crystal; symmetry; functional; calculated band gap [eV]
tetragonal O4 Pa1 U1; I4₁/amd; HSE06 hybrid DFT; 0.5
Ag2PbF6; P-1; HSE06 hybrid DFT; 2.3